Simulation summary

crystal  symmetry  theory  shear modulus [GPa]  tensile modulus [GPa]
NiGeP  P2₁/c, monoclinic  r2SCAN meta-GGA  77  194
MgTi₄C₂N₃  Immm, orthorhombic  r2SCAN meta-GGA  204  483
NaNi2CoO6  P2/m  r²SCAN+U+rVV10  43  109
In6Ga6O15(AsO4)2  P321  r²SCAN+rVV10  58  152
CoSiTe  Pbca, orthorhombic  r²SCAN+rVV10  99  234
MgPtCdGa  P3̄m1, trigonal  r2SCAN meta-GGA  50.6  131
WGa₄  Im3̄m, cubic  r2SCAN meta-GGA  72  176
La₃RuIr₂In₃  P6̄2m, hexagonal  DFT-LDA  30  83
NaSrSbO4  P21/c  r2SCAN meta-GGA  41  105
Ba4Ta2Se9  C2/c  r2SCAN meta-GGA  15  39
ordered Sn₀.₁₂₅Ge₀.₅Si₀.₃₇₅  P6₃mc, hexagonal  r²SCAN+rVV10  55  133
thallium metavanadate  P2₁/m, monoclinic  r2SCAN meta-GGA  19  46